{"formula": "InGaZnO4", "sg": "P2/m", "case": "interstitial Ga, with its cations ordered, in its lowest form at each charge", "xc": "DD-r2SCAN", "remark": "the same atoms are lower as another defect; not checked against measurements", "relaxation volume for q = +3, E_F at the VBM [Å3]": 22.2, "defect relaxation volume in charge state +3 at E_F = E_CBM [Å3]": 33.2, "rate of change of the formation energy with equibiaxial tensile strain in (001), charge +3, Fermi level at the top of the valence band [meV/%]": 268, "strain derivative of the defect formation energy under uniaxial tension along [100], charge state +3, Fermi level at the VBM [meV/%]": 34}
{"formula": "c-indium oxide", "case": "complex of indium-site gallium and an indium vacancy defect, charge -3, on the In site with 6 O at 2.18 Å and the In site with 6 O at 2.13 to 2.23 Å, atom: Ga with 6 O at 1.87 to 2.21 Å, part of the defect", "xc": "PBEsol ΔSCF on r2SCAN geometries", "remark": "such values missed their lab check, which had only other elements", "Ga 2p XPS chemical shift vs. Ga on the In site (q = 0) [eV]": -0.90}
{"formula": "borophosphosilicate glass with a 3:2:14 molar ratio of boron to phosphorus to silicon (model composition Si28B6P4O75)", "case": "reaction B-O + H2 → B-H + H-O of one molecule with one B-O bond, at one 1.37 Å bond chosen for a low-energy saddle point, where the B under attack has 3 O neighbours and the leaving O has 1 B and 1 Si, its other bond lying at 129° to this one", "xc": "r2SCAN on r2SCAN+rVV10 geometries", "remark": "not checked against measurements; the glass is a bond-switching model", "initial-state energy (molecule next to the bond) referenced to the free gas and the bare glass [eV]": 0.47}
{"formula": "clean (110) surface of molybdenum", "case": "reaction [S]* + Mo(CO)6 → [S]Mo(CO)5* + CO at a full inhibitor layer of hexanethiol (bound by HexSH → C6H13* + S* + ½ H2; 2.6 per nm²), at a gas pressure of 10 Pa, in a 1.54 nm² simulation cell", "xc": "transition-state theory on optB88-vdW//r2SCAN+rVV10", "remark": "not checked against measurements; an unconfirmed saddle; the separated products may be too high; with estimated vibrations", "base-10 logarithm of the per-site net rate in s⁻¹ at 150 °C, assuming no competing reactions": -4.1, "base-10 logarithm of the per-site net rate in s⁻¹ at 250 °C, assuming no competing reactions": -3.8, "base-10 logarithm of the per-site net rate in s⁻¹ at 350 °C, assuming no competing reactions": -3.5}
{"formula": "clean (110) surface of tungsten", "case": "HfCl4 adsorbed on a full inhibitor layer of butanal (bound by butanal → C4H7O* + ½ H2; 4.0 per nm²), less one molecule per cell,, 1.48 nm² periodic slab model", "xc": "optB88-vdW//r2SCAN+rVV10", "remark": "not checked against measurements", "non-dissociative adsorption energy (negative if bound) [eV]": -2.07}
{"formula": "isolated neutral V–I atom pair", "case": "lowest electronic state found, relative to the separated-atom limit", "xc": "scalar-relativistic CCSD(T)", "remark": "not checked against measurements; less sure, as one determinant describes the pair poorly", "two-body interaction energy at 2.2 Å separation [eV]": -1.996}
{"formula": "bare (0001) surface of α-Al2O3", "case": "O atom (bonded to H and C; donating an H bond to O) of intact adsorbed hexafluoroacetylacetone (enol), areal coverage of 0.73 per square nanometer", "xc": "r2SCAN on r2SCAN+rVV10 geometries", "remark": "at best metastable, as a reacted form is lower; a bond of the surface opens", "Bader atomic charge q(O) in the electronic ground state [e]": -1.21, "final-state partial charge on O from Bader analysis, including the charge of the core hole [e]": -0.72, "extra electrons in the adsorbate's Bader volumes with the core hole relative to the ground state (overestimate of charge transfer)": 0.17}
{"formula": "removal of CO from gaseous Ni(CO)2(N2) to leave Ni(CO)(N2)", "xc": "ωB97M-V//ωB97X-D3(BJ)", "remark": "not checked against measurements", "bond strength (BDE, 0 K) [eV]": 1.18}
{"formula": "amorphous TiO2 with 4.1 OH per nm²", "case": "reaction O-H* + Mo(NtBu)2(NMe2)2 → O-Mo(NtBu)2(NMe2)* + HNMe2 (Mo(NtBu)2(NMe2)2 = bis(tert-butylimido)bis(dimethylamido)molybdenum), 1.46 nm² cell", "xc": "r2SCAN+rVV10", "remark": "one patch of a glass that a learned potential made", "final-state (FS) bond length of the new Mo–O bond [Å]": 2.05}
{"formula": "wurtzite AlN with Zn on 16.7% of the cation sites and Ti on 16.7% of the cation sites", "case": "stress-free, one quasi-random Al32Zn8Ti8N48 cell", "xc": "r2SCAN+rVV10", "V per cation [Å3]": 21.79, "unit-cell c/a ratio": 1.590, "average internal cell parameter u, in units of c": 0.3833}
{"formula": "NiBi3", "sg": "Pnma", "case": "r2SCAN structure, axes b < a < c", "xc": "LAK + Boltzmann transport with a constant mean free path", "remark": "the same calculation in r2SCAN missed its lab check; without dispersion, so weakly bound layers or chains may lie too far apart; so anisotropic that a polycrystal's value can lie far from the mean", "effective carrier density derived from the magnitude of the averaged Hall coefficient at 295 K [×10²² cm⁻³]": 1.57, "Hall mobility per nanometre of carrier mean free path (T = 295 K) [cm2/V·s]": 1.68}
{"formula": "(2×1)-reconstructed Si(100) surface with one Si–NH2 and one Si–H per dimer, all Si–NH2 on the same side of the row", "case": "Cl atom (bonded to Hf; one of 4 alike) of intact adsorbed HfCl4, areal coverage of 0.85 per square nanometer", "xc": "HSE06 ΔSCF on r2SCAN+rVV10 geometries", "remark": "not checked against measurements", "Cl 2p3/2 binding energy minus that of Cl bonded to Hf in gaseous HfCl4 [eV]": -3.44}
{"formula": "a-In–Ga–Zn–O with cation ratio In:Ga:Zn = 10:1:1", "case": "O atom (bonded to 4 In; 3.75 Å from the defect) at an O vacancy (charge +2; the missing O was bonded to 4 In; nearest metals In at 2.3 Å, In at 2.4 Å, In at 2.4 Å, In at 2.8 Å and In at 3.4 Å)", "xc": "DFT-r2SCAN", "remark": "such values missed their lab check; a learned potential made the glass", "¹⁷O quadrupole coupling C_Q (eQV_zz/h) [MHz]": 2.28, "electric field gradient asymmetry parameter": 0.23}
{"formula": "the reaction SiHOH* → SiOH* + H* on Si-terminated hexagonal MoSi2(10-11)", "xc": "rev-vdW-DF2", "remark": "the saddle has no imaginary mode on a rigid slab", "Si-H bond length in the transition state (breaking bond) [Å]": 1.95, "net Bader charge on the adsorbate in the activated complex [e]": -0.13, "zero-point energy contribution to the forward activation barrier [eV]": -0.08}
{"formula": "isolated neutral B–Mn atom pair", "case": "lowest electronic state found, relative to the separated-atom limit", "xc": "scalar-relativistic CCSD(T)", "remark": "not checked against measurements", "two-body interaction energy at 1.6 Å separation [eV]": 0.042}
{"formula": "gas-phase dissociative electron attachment e⁻ + ZnEt(OiPr) → Zn(OiPr)⁻ + C2H5", "xc": "PBE0-D3(BJ)//ωB97X-D3(BJ)", "remark": "not checked against measurements", "reaction threshold energy from thermochemistry at 0 K [eV]": 1.19}
{"formula": "surface reaction Si3H8_ads → SiH3SiH2_ads + SiH3_ads on NiSi2(111), Si termination", "xc": "harmonic transition-state theory on r2SCAN+rVV10//rev-vdW-DF2", "remark": "the same calculation in rev-vdW-DF2 missed its lab check on barriers", "log10(k_f/s⁻¹) at 200 °C": 3.2, "log10(k_f/s⁻¹) at 300 °C": 4.7, "log10(k_f/s⁻¹) at 400 °C": 5.8, "log10 of the reverse reaction rate per site in s⁻¹ at unit coverages and 300 °C": -6.0, "log₁₀ of the surface reaction probability per collision from the gas phase at 300 °C": -7.7}
{"formula": "gas-phase reaction AlMe(NMe2)2 → AlMe(NMe2) + NMe2", "xc": "a collision-limit estimate on ωB97M-V//PBE0-D3(BJ)", "remark": "not checked against measurements", "common logarithm of an upper bound on the high-pressure-limit rate constant in s⁻¹ at 200 °C": -23.6, "common logarithm of an upper bound on the high-pressure-limit rate constant in s⁻¹ at 300 °C": -16.0, "common logarithm of an upper bound on the high-pressure-limit rate constant in s⁻¹ at 400 °C": -10.8}
{"formula": "D022 Al3Ti(112) / 7.3 O atoms per nm² / D022 Al3Ti(112) junction", "case": "written bottom/top, close-packed rows ∥, the two leads aligned with each other", "xc": "PBEsol + Landauer transport", "remark": "the same calculation in r2SCAN missed its lab check on sharp joins of pure metals; an idealized interface; its magnetic state is unsure; a lower structure may exist", "specific resistance [fΩ m²]": 1.73, "mean electron reflectance [%]": 47.0, "conductance per area from the Landauer formula [×10¹⁵ S/m²]": 0.2719}
{"formula": "fcc copper", "case": "vacancy-mediated platinum diffusion on the copper sublattice, path: the lowest for long-range travel", "xc": "DFT-PBEsol", "remark": "this method missed its lab check", "migration energy E_m at ΔV/V_0 = -1.5% (hydrostatic) [eV]": 1.206, "migration energy E_m at ΔV/V_0 = +1.5% (hydrostatic) [eV]": 1.184, "migration energy at -2% biaxial strain in the (111) plane for the most favorable orientation [eV]": 1.173, "migration energy at +2% biaxial strain in the (111) plane for the most favorable orientation [eV]": 1.109, "activation energy for migration in the most favorable orientation, uniaxially stressed along [100] to -1% strain [eV]": 1.160, "activation energy for migration in the most favorable orientation, uniaxially stressed along [100] to +1% strain [eV]": 1.126}
{"formula": "pristine (110) facet of Ta", "case": "ordered monolayer of the carboxylic acid C5H10O2 (R-COOH → RCOO* + ½ H2, R = butyl), 3.72 × 10¹⁴ molecules/cm², 2 per cell", "xc": "rev-vdW-DF2", "remark": "a carboxylate has bent over, and binds through its carbon too", "number of gauche dihedrals in the tail chains [per cell]": 0, "⟨N_bonds⟩ (molecule–surface) [per molecule]": 5, "average O–Ta bond length (molecule–surface) [Å]": 2.18, "average C–Ta bond length (molecule–surface) [Å]": 2.49}
{"formula": "a-HfO2 slab with 6.7 surface OH per nm²", "case": "reaction O-H* + HfCp(OMe)3 → O-Hf(OMe)3* + CpH (HfCp(OMe)3 = (cyclopentadienyl)trimethoxohafnium) at a full inhibitor layer of bis(dimethylamino)dimethylsilane (bound by SiMe2(NMe2)2 + H* → SiC4H12N* + C2H7N; 1.7 per nm²), at a gas pressure of 10 Pa, in a 1.19 nm² simulation cell", "xc": "transition-state theory on HSE06-D3(BJ)//r2SCAN+rVV10", "remark": "not checked against measurements; one patch of a glass that a learned potential made; with estimated vibrations", "base-10 logarithm of the per-site net rate in s⁻¹ at 150 °C, assuming no competing reactions": -10.3, "base-10 logarithm of the per-site net rate in s⁻¹ at 250 °C, assuming no competing reactions": -9.8, "base-10 logarithm of the per-site net rate in s⁻¹ at 350 °C, assuming no competing reactions": -9.5}
{"formula": "gas-phase reaction CHBrI2⁻ → CHBrI⁻ + I", "xc": "ωB97M-V//ωB97X-D3(BJ)", "remark": "not checked against measurements", "energy of dissociation at 0 K [eV]": 1.48}
{"formula": "Ca and Ge co-doped wurtzite AlN (8.33% and 8.33% of cation sites, respectively)", "case": "σ = 0, single SQS configuration, Al40Ca4Ge4N48", "xc": "r2SCAN+rVV10", "density [g/cc]": 3.489, "effective polar-mode frequency perpendicular to the c-axis [cm⁻¹]": 628, "effective frequency of polar phonons polarized along c [cm⁻¹]": 573}